Simulation summary

Formula & System & Theory & Ba-C distance [Å] \\
\hline
gaseous BaMe⁻ & singlet, anion of: methylbarium & ωB97X-D3(BJ) & 2.662 \\